Crystal; System; Functional; Remark; Result
uncharged 180° domain wall in an SnS-type monolayer of Sn2SSe (Sn and S above, Sn and Se below); starting geometry with the wall between two rows, 2 walls in 6 unit cells; r2SCAN+rVV10; "not checked against measurements; the wall may be at a saddle, and functionals differ widely"; "wall line energy γ_DW (negative values indicate a preference for stripes) 54.99 meV/Å; ratio of the peak polar displacement between domain walls to that of the monodomain layer 0.98"
an uncharged 180° domain wall in an SnS-type monolayer of Ge2SSe (Ge and S above, Ge and Se below); started between two rows, two walls per 6 cells; r2SCAN+rVV10; "not checked against measurements; the wall may be at a saddle, and functionals differ widely"; "wall line energy γ_DW (negative values indicate a preference for stripes) 176.51 meV/Å; ratio of the peak polar displacement between domain walls to that of the monodomain layer 1.02"
neutral 180° wall between polar domains in SnS-structured monolayer PbGeTe2 (top Ge–Te, bottom Pb–Te); two domain walls in 10 unit cells, started at a row with the metal on top; GGA-PBEsol; "not checked against measurements; the wall may be at a saddle, and functionals differ widely"; "wall line energy γ_DW (negative values indicate a preference for stripes) 27.88 meV/Å; w_DW from the steepest inter-row gradient 8.0 Å; ratio of the peak polar displacement between domain walls to that of the monodomain layer 0.98"
neutral 180° wall between polar domains in SnS-structured monolayer SnGeS2 (top Ge–S, bottom Sn–S); started on a row with a lower metal, two walls per 6 cells; r2SCAN+rVV10; "not checked against measurements; the wall may be at a saddle, and functionals differ widely"; "wall line energy γ_DW (negative values indicate a preference for stripes) 128.32 meV/Å; ratio of the peak polar displacement between domain walls to that of the monodomain layer 0.99"